Computed values

| crystal | space group | case | functional | remark | overall reaction energy, normalised to the number of atoms removed [eV] |
|---|---|---|---|---|---|
| chlorinated (1̄11) facet of m-HfO₂ carrying 9.2 Cl per square nanometre | - | reaction Hf* + 4 Cl* + 2 Hacnac(g) → Hf vacancy + HfCl2(acnac)2(g) + 2 HCl(g) (acnac = 4-iminopent-2-en-2-olate) at a top Hf atom (originally bonded to 4 O and 3 Cl), 1.31 nm² cell | RPBE//r2SCAN+rVV10 | r2SCAN+rVV10 missed its lab check on which materials etch; includes the strain of a crowded layer; may include a rearrangement of the surface | -2.41 |
| bulk solid ZrF₄ | C2/c | etch reaction ZrF4(s) + 2 PEt3(g) → ZrF4(PEt3)2(g) | HSE06-D3(BJ)//r2SCAN+rVV10 | only r2SCAN+rVV10 has a lab check's verdict | 0.45 |
| LaCl₃(101̄0) surface | - | reaction La* + 3 Cl* + 2 Hacnac(g) → La vacancy + LaCl(acnac)2(g) + 2 HCl(g) (acnac = 4-iminopent-2-en-2-olate) at a top La atom (originally bonded to 8 Cl), 1.96 nm² cell | HSE06-D3(BJ)//r2SCAN+rVV10 | r2SCAN+rVV10 missed its lab check on which materials etch | 5.01 |
| ZrO₂(1̄11) (monoclinic, fluorinated surface, 18.0 F/nm²) | - | reaction Zr* + 4 F* + pyridine(g) → Zr vacancy + ZrF4(py)(g) (py = pyridine) at a top Zr atom (originally bonded to 6 F; already out on the surface, 6.4 Å from its lattice site), in a rebuilt form of the surface, 1.33 nm² cell | r2SCAN+rVV10 | not checked against measurements; the surface has many rebuilt forms, and lower ones may exist; the surface is metastable, as it has a lower form | 1.40 |
| bulk solid SnF₄ | I4/mmm | etch reaction SnF4(s) + 2 HI(g) → SnF2I2(g) + 2 HF(g) | HSE06-D3(BJ)//r2SCAN+rVV10 | only r2SCAN+rVV10 has a lab check's verdict | 0.11 |
| CaF₂(111) surface | - | reaction Ca* + 2 F* + 2 H(Me2amd)(g) → Ca vacancy + Ca(Me2amd)2(g) + 2 HF(g) (Me2amd = N,N'-dimethylacetamidinate) at a top Ca atom (originally bonded to 7 F), 1.52 nm² cell | RPBE//r2SCAN+rVV10 | r2SCAN+rVV10 missed its lab check on which materials etch | 5.65 |
| LiF(100) | - | reaction Li* + F* + 2 N2H4(g) → Li vacancy + LiF(N2H4)2(g) at a top Li atom (originally bonded to 5 F), 1.18 nm² cell | rev-vdW-DF2//r2SCAN+rVV10 | not checked against measurements | 1.94 |
| fluorinated (110) face of rutile-phase SnO₂ carrying 9.3 fluorine atoms per square nanometer | - | reaction Sn* + 4 F* + 4 Ga(NMe2)3(g) → Sn vacancy + Sn(NMe2)4(g) + 4 GaF(NMe2)2(g) at a top Sn atom (originally bonded to 5 O and 1 F), 1.29 nm² cell | rev-vdW-DF2//r2SCAN+rVV10 | r2SCAN+rVV10 missed its lab check on which materials etch; sensitive to the slab's thickness | 4.05 |
| Rh(111) with an adatom | - | reaction Rh* + 3 Hacac(g) → Rh(acac)3(g) + 1.5 H2(g) at the added Rh atom (originally bonded to 3 Rh), 1.55 nm² cell | RPBE//r2SCAN+rVV10 | not checked against measurements; its electronic state is in doubt; r2SCAN+rVV10's magnetism here may be an artefact | 0.01 |
| bulk solid GaF₃ | R-3c | etch reaction GaF3(s) + H2O(g) → GaF2(OH)(g) + HF(g) | r2SCAN+rVV10 | - | 3.10 |
| bulk solid CrF₃ | R-3c | etch reaction CrF3(s) + 3 CH4(g) → Cr(CH3)3(g) + 3 HF(g) | RPBE//r2SCAN+rVV10 | only r2SCAN+rVV10 has a lab check's verdict | 6.53 |
| ZnF₂(110) + 1 ZnF₂ unit | - | reaction Zn* + 2 F* + 2 Si(CH3)3(OCH3)(g) → Zn(OCH3)2(g) + 2 SiF(CH3)3(g) at the added Zn atom (originally bonded to 5 F), 1.65 nm² cell | r2SCAN+rVV10 | this method missed its lab check on which materials etch | 2.24 |
| α-phase AlF₃(112̄0) | - | reaction Al* + 3 F* + 3 HI(g) → Al vacancy + AlI3(g) + 3 HF(g) at a top Al atom (originally bonded to 5 F), 1.39 nm² cell | ωB97M-V//r2SCAN+rVV10 | r2SCAN+rVV10 missed its lab check on which materials etch | 5.02 |
| HfF₄(100) + 1 HfF₄ unit | - | reaction Hf* + 4 F* + 3 CH3OH(g) → HfF(OCH3)3(g) + 3 HF(g) at the added Hf atom (originally bonded to 6 F), 1.52 nm² cell | ωB97M-V//r2SCAN+rVV10 | r2SCAN+rVV10 missed its lab check on which materials etch | 3.40 |
| fluorinated (111)-oriented slab of bixbyite In₂O₃ with 3.4 × 10¹⁴ fluorine atoms per cm² | - | reaction In* + 3 F* + 2 THF(g) → In vacancy + InF3(THF)2(g) at a top In atom (originally bonded to 3 O and 3 F), 1.78 nm² cell | RPBE//r2SCAN+rVV10 | not checked against measurements | 2.65 |
| FeF3(01-12) at its fivefold site | - | reaction Fe* + 3 F* + 3 CH4(g) → Fe vacancy + Fe(CH3)3(g) + 3 HF(g) at a top Fe atom (originally bonded to 5 F), 1.33 nm² cell | rev-vdW-DF2//r2SCAN+rVV10 | r2SCAN+rVV10 missed its lab check on which materials etch | 7.99 |